Calculated properties

compound, system, theory, new Ir–Si bond length in the first product [Å], MBO of the newly formed Ir–Si bond in product 1, Hirshfeld partial charge on the Ir atom of the first product [e], H–O internuclear separation for the new bond in the second-listed product [Å], Mayer bond order (MBO) of the newly formed H–O bond in the second product
gas-phase silylation Ir(hfac)(CO)2 + SiH4 → Ir(SiH3)(CO)2 + Hhfac, "Hhfac: hexafluoroacetylacetone (enol), hfac: hexafluoroacetylacetonate", ωB97X-D3(BJ), 2.30, 1.12, -0.03, 0.99, 0.88